Calculations on gaseous Ru(OH)4⁺ (doublet, cation of: tetrahydroxoruthenium) with ωB97X-D3(BJ) yield a Hirshfeld charge on the Ru atom of 1.00 e, a least positive Hirshfeld charge on one hydroxo ligand of -0.03 e, a most positive Hirshfeld charge on one hydroxo ligand of 0.01 e, a Hirshfeld spin population on the Ru atom of 0.64, a lowest Hirshfeld spin population on one hydroxo ligand of -0.01 and a highest Hirshfeld spin population on one hydroxo ligand of 0.27.

With PBEsol + defect scattering theory, we obtain for tungsten substituting for silicon in orthorhombic NiSi (Pnma) (remark: not checked against measurements) a residual resistivity in the dilute limit (averaged over directions) of 45.4 μΩ cm per at.%.

Calculations on the gas-phase reaction SiHMe(OEt)2 → SiHMe(OH)(OEt) + C2H4 with PBE0-D3(BJ) (remark: not checked against measurements) yield an activation enthalpy at 298 K (one step) of 258.0 kJ/mol and an activation entropy at 298 K and 1 bar (one step) of 2 J/(mol K).

With HSE06 on r²SCAN geometries, we obtain for an O atom (bonded to 1 In, 1 Ga and 1 Zn; 3.36 Å from the defect) at interstitial H (charge -1; as a hydroxyl; nearest metals Zn at 2.1 Å, Ga at 2.3 Å, Ga at 2.5 Å, In at 2.9 Å and In at 3.2 Å) in amorphous phase of InGaZnO4 (270 K/ps quench) (remark: such values missed their lab check; a learned potential made the glass; metals trap two of the electrons, and in HSE06 such forms are almost never as stable as charge +1; includes a lasting rearrangement of the glass) a quadrupole coupling C_Q of ¹⁷O of 4.06 MHz.

Calculations on a Si atom (bonded to O and 3 C) of intact adsorbed SiMe3(OMe) on Mo(110) (clean surface) (adsorbate coverage of 0.89 per nm²) with r²SCAN ΔSCF on r²SCAN+rVV10 geometries (remark: not checked against measurements; the hole is probably overscreened in this small cell) yield a core-level Si 2p3/2 binding-energy shift (relative to Si bonded to O and 3 C in gaseous SiMe3(OMe), after adding the adsorbate-free surface's work function) of 0.09 eV and a final-state (screening) part of the Si 2p3/2 shift (relative to Si bonded to O and 3 C in gaseous SiMe3(OMe), after adding the adsorbate-free surface's work function) of -1.82 eV.

With RPBE, we obtain for cubic Rh (Fm-3m) (stretched along [100] with all other stress components relaxed to a constant 8 GPa hydrostatic pressure, stress and strain in excess of their hydrostatic values) (remark: past the first instability in r2SCAN) a true tensile stress (at 12.5% tensile strain) of 30.0 GPa, a true tensile stress (at 15% tensile strain) of 32.2 GPa, a true tensile stress (at 17.5% tensile strain) of 33.7 GPa, a true tensile stress (at 20% tensile strain) of 34.9 GPa, a true tensile stress (at 22.5% tensile strain) of 36.1 GPa and a true tensile stress (at 25% tensile strain) of 37.1 GPa.

With r²SCAN+rVV10, we obtain for phosphorus substituting for indium in InSb (remark: a lower state may be missing) a unpaired electrons (charge +2) of 0.0, a unpaired electrons (charge +1) of 1 and a local moment on the P atom (charge +1, in its PAW sphere) of 0.09 μB.

With rev-vdW-DF2, we obtain for OH adsorbed on Ir(111) precovered with 7.8 CH per nm² (1.03 nm² cell) (remark: this method missed its lab check on clean surfaces) a formation energy (against H2O(g) and H2(g)) of 0.23 eV and a change in adsorption energy from the clean surface (positive if weaker) of 0.03 eV.